According to PET-OMAD-S (machine-learned potential), Sr2GaNbO6 [I4/m] (remark: doubtful: the cell is unstable against strain in DFT) has a Hill-averaged shear modulus GH of 65.89 GPa, a VRH Young's modulus of 174.3 GPa, an elastic stiffness coefficient c11 of 272.7 GPa, an elastic stiffness coefficient c12 of 86.95 GPa, an elastic stiffness coefficient c13 of 119.5 GPa and an elastic stiffness coefficient c33 of 282.2 GPa.
At the r²SCAN level, Ta₃W₂Mo [P3m1] shows a basal-plane resistivity due to electron-phonon scattering at 300 K of 7.914 micro-ohm cm, a phonon-induced electrical resistivity in the c direction at 300 K of 9.043 micro-ohm cm, a λep of 0.411 and a mean free path le of conduction electrons at 300 K of 9.803 nm.